Computed values

Ca2Ni6GeC [No. 166] by DFT-r2SCAN → magnitude of e²qQ/h at the Ni site 2.06 MHz, highest pure quadrupole resonance frequency of nickel 1.17 MHz, main component Vzz of the EFG tensor at Ge -10.3 ×10²¹ V/m², Ge quadrupolar asymmetry parameter ηQ 0.00, magnitude of e²qQ/h at the Ge site 48.8 MHz, highest pure quadrupole resonance frequency of germanium 8.13 MHz